Calculated properties

crystal  space group  system  theory  result
La2Ag3InAl4  P-4m2  -  DFT-r2SCAN  cell length a 4.453 Å; lattice constant c 11.02 Å
HAlSO5  C2/c, monoclinic  aluminum-site gallium (Ga_{Al}), 1 in 4  DFT-r2SCAN  cell length a 7.165 Å; b-axis lattice constant 7.052 Å; lattice constant c 7.050 Å; ⟨dNN⟩ (dopant site, 6-fold coordination) 1.967 Å; volume change per atom 1.051 %
Sr2Au2Al  Fdd2  -  DFT-r2SCAN  cell length a 11.08 Å; b-axis lattice constant 15.82 Å; lattice constant c 6.100 Å; ρ 7.408 g/cm³; average nearest-neighbor distance 2.856 Å; minimum nearest-neighbour distance 2.609 Å
hcp Al  P63/mmc, hexagonal  substitutional platinum dopant (Pt_{Al}), 1 in 36  DFT-r2SCAN  cell length a 2.796 Å; lattice constant c 4.677 Å; ⟨dNN⟩ (dopant site, 12-fold coordination) 2.792 Å; volume change per atom -0.897 %
Ta-Nb-Ru-Rh compound TaNbRu4Rh2  P4/mmm, tetragonal  niobium-site tungsten (W_{Nb}), 1 in 4  DFT-r2SCAN  cell length a 5.451 Å; lattice constant c 3.883 Å; ⟨dNN⟩ (dopant site, 12-fold coordination) 2.705 Å; volume change per atom -0.379 %
strontium manganese nitride Sr3MnN3  P63/m, hexagonal  nitrogen-site boron (B_{N}), 1 in 12  DFT-r2SCAN  cell length a 7.688 Å; lattice constant c 5.284 Å; mean nearest-neighbor distance dNN of the dopant site 1.796 Å; volume change per atom 2.362 %
Co-Pt-Ni compound CoPt5Ni4  P4/mmm, tetragonal  platinum-site zinc (Zn_{Pt}) (site 2 of 3), 20% Zn  DFT-PBEsol  cell length a 2.671 Å; lattice constant c 17.64 Å; ⟨dNN⟩ (dopant site, 12-fold coordination) 2.545 Å; volume change per atom -2.281 %
Cr-Co compound Cr2Co  I4/mmm, tetragonal  -  DFT-PBEsol  cell length a 2.418 Å; lattice constant c 11.04 Å
SnGeSe4  P21/m  -  HSE06+D3  cell length a 6.297 Å; b-axis lattice constant 3.700 Å; lattice constant c 12.80 Å; ρ 5.647 g/cm³; average nearest-neighbor distance 2.583 Å; conventional unit cell angle β 90.63 degrees
CsCl-type FeSi  -  iron-site arsenic (As_{Fe}), 1 in 16  DFT-r2SCAN  cell length a 2.759 Å; ⟨dNN⟩ (dopant site, 8-fold coordination) 2.504 Å; volume change per atom 3.515 %
Ba2CaSeO6  Fm-3m, cubic  calcium-site lanthanum (La_{Ca}), 1 in 4  DFT-r2SCAN  cell length a 8.295 Å; ⟨dNN⟩ (dopant site, 6-fold coordination) 2.326 Å; volume change per atom 3.407 %
ordered Hf0.6Zr0.4N  I4/mmm, tetragonal  nitrogen-site oxygen (O_{N}) (next to 1 Hf and 5 Zr), 1 in 25  DFT-r2SCAN  cell length a 3.217 Å; lattice constant c 22.77 Å; ⟨dNN⟩ (dopant site, 6-fold coordination) 2.342 Å; volume change per atom 0.032 %